Computed values

[rev-vdW-DF2] Al(C2H5)2I on η2-CuAl(001), Al/Cu termination, axes chosen so that b < c < a: Al-I bond length within the adsorbate = 2.80 Å